Computed values

underdense amorphous InGaZnO4 of density 5.53 g/cm³, O atom (bonded to 2 In and 2 Zn; 3.66 Å from the defect) at interstitial H (charge -1; as a hydroxyl; nearest metals In at 2.6 Å, In at 2.7 Å, In at 2.9 Å, Ga at 3.1 Å and In at 3.3 Å) / HSE06 on r2SCAN geometries (remark: such values missed their lab check; a learned potential made the glass; metals trap two of the electrons, and in HSE06 such forms are almost never as stable as charge +1) / C_Q(¹⁷O) 3.68 MHz